First-principles data

1. Al2S2Te in I41md: r2SCAN0 computed VBM–CBM gap 4.5 eV
2. LuWN3 in Pm: rev-vdW-DF2 formation energy -1.2 eV/atom